Simulation summary

- monoclinic hafnia, complex of a N substitutional on O and a S substitutional on O, O site (3 × Hf, 2.04–2.14 Å) + O site (4 × Hf, 2.14–2.25 Å), q = -1: r2SCAN (remark: such values missed their lab check, which had only other elements; the frozen core may make Hf's shifts 10 to 20% too large) initial-state Hf 4f core-level binding energy shift relative to the pristine crystal for an atom 1.4 Å from the defect center -0.57 eV, initial-state Hf 4f core-level binding energy shift relative to the pristine crystal for an atom 2.8 Å from the defect center -0.08 eV, initial-state Hf 4f core-level binding energy shift relative to the pristine crystal for an atom 3.0 Å from the defect center -0.43 eV, initial-state Hf 4f core-level binding energy shift relative to the pristine crystal for an atom 3.1 Å from the defect center -0.47 eV, initial-state Hf 4f core-level binding energy shift relative to the pristine crystal for an atom 3.3 Å from the defect center -0.24 eV, initial-state Hf 4f core-level binding energy shift relative to the pristine crystal for an atom 3.6 Å from the defect center -0.51 eV